Si3CGe2 (P3m1, #156), (10-10)-plane biaxial strain: -1.5%, cell clamped out of plane / PET-OMAD-S (machine-learned potential) / E_strain 6.306 meV/atom / avg. in-plane stress (+ = tension) -4.014 GPa